* C$_{3}$Ge$_{12}$Si (R3m): optPBE-vdW average DOS within approximately ±0.4 eV of the Fermi level 0.101 states/eV per atom
* SrCuTeO$_{6}$ (P-31c), (0001) biaxial strain, ε$_{∥}$ = +2.4%, ε$_{⊥}$ = 0: r2SCAN average DOS within approximately ±0.4 eV of the Fermi level 0.498 states/eV per atom, elastic strain energy 12.77 meV atom⁻¹, average in-plane normal stress (+ tensile, − compressive) 6.371 GPa
* HfZrTi2Pd4Cu4Ga4 (I-42m), at 7.5 GPa: PBEsol average DOS within approximately ±0.4 eV of the Fermi level 0.410 states/eV per atom
* ZrBi$_{2}$ (Pnma): LDA average DOS within approximately ±0.4 eV of the Fermi level 0.384 states/eV per atom
* HfTiZr$_{2}$Ta$_{4}$Ge$_{4}$ (P4mm), ε_[100] = -2%, uniaxial: PBEsol average DOS within approximately ±0.4 eV of the Fermi level 0.527 states/eV per atom, elastic strain energy 1.411 meV atom⁻¹, applied uniaxial stress (σ > 0 for tension) -1.115 GPa
* Ti$_{2}$RuNi$_{2}$Si$_{5}$ (I4mm), I4mm chemical order, 56% hetero-pairs: r2SCAN average DOS within approximately ±0.4 eV of the Fermi level 0.441 states/eV per atom, energy relative to the P4/mmm ordering 10.93 meV atom⁻¹
* MgCrRh$_{4}$Ga$_{2}$ (P4/mmm): LDA average DOS within approximately ±0.4 eV of the Fermi level 0.560 states/eV per atom, maximum local spin moment 2.383 Bohr magnetons
* Co$_{2}$Pt (C2/m), moments aligned ferromagnetically: PBEsol average DOS within approximately ±0.4 eV of the Fermi level 1.168 states/eV per atom, spin polarization near the Fermi level -52.26 %, maximum local spin moment 1.726 Bohr magnetons
* Hf2Zr3Se4Te6 (Cm), -1.5% uniaxial strain along [100]: r2SCAN+D3(BJ) average DOS within approximately ±0.4 eV of the Fermi level 0.205 states/eV per atom, elastic strain energy 1.031 meV atom⁻¹, applied uniaxial stress (σ > 0 for tension) -0.754 GPa
* Y$_{2}$Pt$_{10}$Cd$_{3}$Ga (Amm2): PBEsol average DOS within approximately ±0.4 eV of the Fermi level 0.489 states/eV per atom
* Ru$_{7}$Si$_{2}$O$_{12}$ (C2/c): vdW-DF-cx average DOS within approximately ±0.4 eV of the Fermi level 0.629 states/eV per atom
* Pt$_{2}$Ni (Immm), AFM, alternating (001) planes: PBEsol average DOS within approximately ±0.4 eV of the Fermi level 1.701 states/eV per atom, maximum local spin moment 0.388 Bohr magnetons, energy with respect to the ferromagnetically initialized state 16.73 meV per Ni atom